Calculated properties

crystal & symmetry & case & theory & magnetic moment of Rh (in the lowest state) [μB] & relaxation volume (in the lowest state) [Å³] & shortest Rh-Ti distance (in the lowest state) [Å] \\
\hline
titanium & P6$_3$/mmc, No. 194 & migration of the Rh interstitial & r2SCAN & 0 & 15.4 & 2.31 \\